When SiH3CH3* on Si-terminated t-MoSi2(112) is calculated with rev-vdW-DF2, the internal C-H bond length of the adsorbate is 1.10 Å, the internal C-Si bond length of the adsorbate is 1.88 Å and the longest Si-H bond length in the adsorbate is 1.50 Å.
When the gas-phase reaction Sc(OMe)3 + H2O → Sc(OH)(OMe)2 + MeOH is calculated with ωB97M(2)//PBE0-D3(BJ) (remark: not checked against measurements), the molar enthalpy of reaction, Δ_rH_m, at 298 K is 7.8 kJ/mol.
We ran r²SCAN+rVV10//rev-vdW-DF2 on the surface reaction SiH2Br2_ads → SiHBr2_ads + H_ads on single-crystal Mo(110) (remark: not checked against measurements) and found that its ΔrE for separately adsorbed species is -0.05 eV.
We ran rev-vdW-DF2 on CH2C(C)CH2 on Ru(0001) and found that its nearest-neighbour C_ads–Ru_surf distance is 1.99 Å, its d_max(C-C) within the adsorbate is 1.48 Å and its longest C-H bond length in the adsorbate is 1.10 Å.